Computed values

## normal spinel Al2MgO4, Mn_i
DD-RSH-CAM results
d_NN(Mn–O) at q = -3: 2.06 Å

## alpha-NbO2 (space group I4_1/a, No. 88), Mn_i
HSE06 hybrid DFT results
remark: this charge state isn't settled
d_NN(Mn–O) at q = +7: 1.99 Å
d_NN(Mn–O) at q = +1: 1.94 Å

## rhombohedral BaTiO3 (space group R3m), Mn on Ba's site
r2SCAN meta-GGA results
d_NN(Mn–O) at q = +4: 1.54 Å
displacement of Mn from the lattice site in charge state +4: 1.20 Å
d_NN(Mn–O) at q = +1: 1.91 Å
displacement of Mn from the lattice site in charge state +1: 1.30 Å

## HfZrO4 (space group P21), Mn on Zr's site, an ordered alloy
HSE06 hybrid DFT results
d_NN(Mn–O) at q = +3: 1.85 Å
displacement of Mn from the lattice site in charge state +3: 0.42 Å
d_NN(Mn–O) at q = +2: 1.87 Å
displacement of Mn from the lattice site in charge state +2: 0.42 Å
d_NN(Mn–O) at q = +1: 1.87 Å
displacement of Mn from the lattice site in charge state +1: 0.40 Å